We ran r2SCAN+rVV10 on a single Cu adatom at a close-packed step of W(110) (remark: the slab's magnetism may be an artefact) and found that its closest W contact distance at the base of the step is 2.46 Å, its q_B at the foot of the step is -0.26 e and its absolute Hirshfeld spin moment at the foot of the step is 0.00 μB.